PBEsol gives trigonal Sc3Sb2S in No. 164 an atomic volume of 21.8 Å³ per atom.
HSE06 gives rhombohedral Y2CS in No. 160 (-2.25% biaxial strain in the (11-20) plane) a calculated band gap of 0.95 eV.
RPA@r2SCAN predicts that Sr2Pb in Fm-3m has an enthalpy of formation of -0.62 eV/atom.
PBEsol predicts that MgIn2Hf3Ir6 in Immm has a density of states within about 0.4 eV of the Fermi energy of 0.251 states/eV per atom, a polycrystalline shear modulus in the Voigt-Reuss-Hill approximation of 99.37 GPa, an E_Hill of 258.3 GPa, a largest normal-mode wavenumber at the simulation cell's Brillouin-zone center of 320.1 1/cm, a formation energy referenced to the Fm-3m phases of MgHfIr2 and InHfIr2 of 10.63 meV/atom and a ν_VRH of 0.300.